First-principles data

Formula & Case & Theory & Remark & out-of-plane electronic polarizability per unit area divided by ε_0 (slope of potential step vs. field) [Å] \\
\hline
AbbA BccB stacking configuration of a parallel InSe bilayer & anions in capital letters, lowest plane first, electric field D/ε0 applied along the stacking axis, positive bottom to top, atoms not allowed to move & r2SCAN+rVV10 & not checked against measurements & 14.37 \\
4-monolayer-thick MoS₂ film stacked AbA/BcB/AbA/BcB from bottom to top & anions in capital letters, lowest plane first, electric field D/ε0 applied along the stacking axis, positive bottom to top, atoms not allowed to move & DFT (LDA) & not checked against measurements & 20.84 \\
3-layer stack of H-MoTe2 in AbA BcB AbA stacking & anions in capital letters, lowest plane first, electric field D/ε0 applied along the stacking axis, positive bottom to top, atoms not allowed to move & DFT (LDA) & not checked against measurements & 18.98 \\
α-In2Se3-type monolayer of In2S3 in its polar form & the polar form is taken with its fourfold metal below and sixfold above, in an applied vertical field D/ε0, positive upward, atoms held fixed & DFT (LDA) & not checked against measurements & 7.79 \\
4-layer stack of BN in Ab Bc Ca Ab stacking & anions in capital letters, lowest plane first, electric field D/ε0 applied along the stacking axis, positive bottom to top, atoms not allowed to move & rev-vdW-DF2 & not checked against measurements & 8.37 \\
3L-MoSe₂ in the AbA/BcB/CaC configuration & anions in capital letters, lowest plane first, electric field D/ε0 applied along the stacking axis, positive bottom to top, atoms not allowed to move & r2SCAN+rVV10 & not checked against measurements & 16.73 \\
bilayer SnS₂ (antiparallel, AbC AcB stacking) & anions in capital letters, lowest plane first, electric field D/ε0 applied along the stacking axis, positive bottom to top, atoms not allowed to move & r2SCAN+rVV10 & not checked against measurements & 9.52 \\
bilayer HfSe₂ (antiparallel, AbC AcB stacking) & anions in capital letters, lowest plane first, electric field D/ε0 applied along the stacking axis, positive bottom to top, atoms not allowed to move & DFT (LDA) & not checked against measurements; rough where the gap nearly closes & 10.59 \\
3-layer WSe₂ slab with the stacking sequence AbA-CaC-AbA & anions in capital letters, lowest plane first, electric field D/ε0 applied along the stacking axis, positive bottom to top, atoms not allowed to move & r2SCAN+rVV10 & not checked against measurements & 16.63 \\
α-In₂Se₃ vdW bilayer stacked AcBbA BcCaB with fourfold coordination in the two inner cation planes & anions in capital letters, lowest plane first, electric field D/ε0 applied along the stacking axis, positive bottom to top, atoms not allowed to move & HSE06 on r2SCAN+rVV10 geometries & not checked against measurements & 16.70 \\
a 3-layer stack of WS2 in AbA BcB CaC stacking & sites lettered from the bottom, anions in capitals, in an applied vertical field D/ε0, positive upward, atoms held fixed & rev-vdW-DF2 & not checked against measurements & 15.59 \\